Cr₄GdRb₅O₁₆ (space group P2/m, No. 10) by r2SCAN shifted to the HSE06 gap → RI (long-wavelength limit) 1.92, optical dielectric constant 3.70, 589 nm refractive index 1.99, birefringence in the long-wavelength limit 0.038, birefringence (λ = 589 nm) 0.041, Abbe number Vd 20
Rb3La2PuO6 (space group C2/m) by r2SCAN shifted to the HSE06 gap → RI (long-wavelength limit) 1.90, optical dielectric constant 3.62, 589 nm refractive index 1.97, birefringence in the long-wavelength limit 0.116, birefringence (λ = 589 nm) 0.145, lowest photon energy with direct absorption coefficient α_dir ≥ 1 μm⁻¹ 2.54 eV
C₂₁H₁₄BrNO (space group P-1, No. 2) by r2SCAN+rVV10 shifted to the HSE06 gap → RI (long-wavelength limit) 1.99, optical dielectric constant 3.97, 589 nm refractive index 2.27, birefringence in the long-wavelength limit 0.689, birefringence (λ = 589 nm) 1.092, lowest photon energy with direct absorption coefficient α_dir ≥ 1 μm⁻¹ 2.31 eV
MgNa₆H₈ (space group Fm-3m, No. 225) by r2SCAN shifted to the HSE06 gap → RI (long-wavelength limit) 1.64, optical dielectric constant 2.69, 589 nm refractive index 1.68, Abbe number Vd 21, lowest photon energy with direct absorption coefficient α_dir ≥ 1 μm⁻¹ 4.96 eV, calculated excess of the optical onset over the energy gap 0.31 eV
Pt₂FrS₃ (space group R-3m, No. 166) by r2SCAN+rVV10 shifted to the HSE06 gap → RI (long-wavelength limit) 2.69, optical dielectric constant 7.24, 589 nm refractive index 3.10, birefringence in the long-wavelength limit 0.520, birefringence (λ = 589 nm) 0.780, lowest photon energy with direct absorption coefficient α_dir ≥ 1 μm⁻¹ 2.24 eV
beta-SiBr₄ by r2SCAN+rVV10 shifted to the HSE06 gap → RI (long-wavelength limit) 1.80, optical dielectric constant 3.24, 589 nm refractive index 1.83, birefringence in the long-wavelength limit 0.005, birefringence (λ = 589 nm) 0.006, Abbe number Vd 35
ScAgSrTe₂Se (space group Cmcm, No. 63) by r2SCAN+rVV10 shifted to the HSE06 gap → RI (long-wavelength limit) 2.93, optical dielectric constant 8.58, 589 nm refractive index 3.39, birefringence in the long-wavelength limit 0.123, birefringence (λ = 589 nm) 0.064, lowest photon energy with direct absorption coefficient α_dir ≥ 1 μm⁻¹ 1.63 eV
Ca₂BaCs₃Cl₉ (space group P-3m1, No. 164) by r2SCAN+rVV10 shifted to the HSE06 gap → RI (long-wavelength limit) 1.63, optical dielectric constant 2.67, 589 nm refractive index 1.65, birefringence in the long-wavelength limit 0.004, birefringence (λ = 589 nm) 0.005, Abbe number Vd 46
SrBa₃O₄ (space group Pm-3m, No. 221) by r2SCAN shifted to the HSE06 gap → RI (long-wavelength limit) 1.90, optical dielectric constant 3.61, 589 nm refractive index 1.94, Abbe number Vd 29, lowest photon energy with direct absorption coefficient α_dir ≥ 1 μm⁻¹ 3.73 eV, calculated excess of the optical onset over the energy gap 0.26 eV
NpPb₃Li₂Se₆ (space group C2/m, No. 12) by r2SCAN+rVV10 shifted to the HSE06 gap → RI (long-wavelength limit) 3.01, optical dielectric constant 9.08, 589 nm refractive index 3.41, birefringence in the long-wavelength limit 0.173, birefringence (λ = 589 nm) 0.248, lowest photon energy with direct absorption coefficient α_dir ≥ 1 μm⁻¹ 1.73 eV
SrGaS3 (space group P-1) by r2SCAN shifted to the HSE06 gap → RI (long-wavelength limit) 2.24, optical dielectric constant 5.03, 589 nm refractive index 2.34, birefringence in the long-wavelength limit 0.207, birefringence (λ = 589 nm) 0.244, Abbe number Vd 18
Nb₂UCsO₈ (space group P-3m1, No. 164) by r2SCAN+U shifted to the HSE06 gap → RI (long-wavelength limit) 1.78, optical dielectric constant 3.17, 589 nm refractive index 1.82, birefringence in the long-wavelength limit 0.066, birefringence (λ = 589 nm) 0.068, Abbe number Vd 31
HfGaInF₆ (space group C2, No. 5) by r2SCAN shifted to the HSE06 gap → RI (long-wavelength limit) 1.68, optical dielectric constant 2.82, 589 nm refractive index 1.72, birefringence in the long-wavelength limit 0.032, birefringence (λ = 589 nm) 0.043, Abbe number Vd 21
C₂₂H₁₆N₂ (space group P-1, No. 2) by r2SCAN+rVV10 shifted to the HSE06 gap → RI (long-wavelength limit) 1.91, optical dielectric constant 3.65, 589 nm refractive index 2.02, birefringence in the long-wavelength limit 0.762, birefringence (λ = 589 nm) 0.955, lowest photon energy with direct absorption coefficient α_dir ≥ 1 μm⁻¹ 3.40 eV
Cs3Au2O4 (space group C2) by r2SCAN shifted to the HSE06 gap → RI (long-wavelength limit) 1.96, optical dielectric constant 3.84, 589 nm refractive index 2.03, birefringence in the long-wavelength limit 0.278, birefringence (λ = 589 nm) 0.343, Abbe number Vd 16
SrTlSbI₆ (space group P312, No. 149) by r2SCAN+rVV10 shifted to the HSE06 gap → RI (long-wavelength limit) 2.32, optical dielectric constant 5.40, 589 nm refractive index 2.58, birefringence in the long-wavelength limit 0.007, birefringence (λ = 589 nm) 0.011, lowest photon energy with direct absorption coefficient α_dir ≥ 1 μm⁻¹ 2.78 eV
ZnNa₂Po₂ (space group Ibam, No. 72) by r2SCAN+rVV10 shifted to the HSE06 gap → RI (long-wavelength limit) 2.73, optical dielectric constant 7.44, 589 nm refractive index 3.21, birefringence in the long-wavelength limit 0.132, birefringence (λ = 589 nm) 0.181, lowest photon energy with direct absorption coefficient α_dir ≥ 1 μm⁻¹ 1.64 eV
MgCa₂Br₆ (space group C2/m, No. 12) by r2SCAN+rVV10 shifted to the HSE06 gap → RI (long-wavelength limit) 1.80, optical dielectric constant 3.23, 589 nm refractive index 1.83, birefringence in the long-wavelength limit 0.034, birefringence (λ = 589 nm) 0.037, Abbe number Vd 35
C₅H₉Cl₄FeN₂ (space group P2₁, No. 4) by r2SCAN+rVV10 shifted to the HSE06 gap → RI (long-wavelength limit) 1.71, optical dielectric constant 2.93, 589 nm refractive index 1.76, birefringence in the long-wavelength limit 0.041, birefringence (λ = 589 nm) 0.042, Abbe number Vd 20
LaFe₄Cm₃O₁₂ (space group Pm, No. 6) by r2SCAN+U shifted to the HSE06 gap → RI (long-wavelength limit) 2.28, optical dielectric constant 5.20, 589 nm refractive index 2.37, birefringence in the long-wavelength limit 0.026, birefringence (λ = 589 nm) 0.030, Abbe number Vd 18
SrN₂H₄ (space group I4₁/amd, No. 141) by r2SCAN shifted to the HSE06 gap → RI (long-wavelength limit) 1.61, optical dielectric constant 2.60, 589 nm refractive index 1.64, birefringence in the long-wavelength limit 0.018, birefringence (λ = 589 nm) 0.018, Abbe number Vd 36
MnPbCs₂Br₆ (space group P-3m1, No. 164) by r2SCAN+U+rVV10 shifted to the HSE06 gap → RI (long-wavelength limit) 1.89, optical dielectric constant 3.58, 589 nm refractive index 1.95, birefringence in the long-wavelength limit 0.056, birefringence (λ = 589 nm) 0.062, Abbe number Vd 23
PdNa₂O₃ (space group C2/m, No. 12) by r2SCAN shifted to the HSE06 gap → RI (long-wavelength limit) 2.35, optical dielectric constant 5.50, 589 nm refractive index 2.52, birefringence in the long-wavelength limit 0.245, birefringence (λ = 589 nm) 0.303, Abbe number Vd 8.8
Pb₂SrCs₃Cl₉ (space group P-3m1, No. 164) by r2SCAN shifted to the HSE06 gap + spin-orbit coupling → RI (long-wavelength limit) 1.80, optical dielectric constant 3.24, 589 nm refractive index 1.86, birefringence in the long-wavelength limit 0.002, birefringence (λ = 589 nm) 0.003, Abbe number Vd 16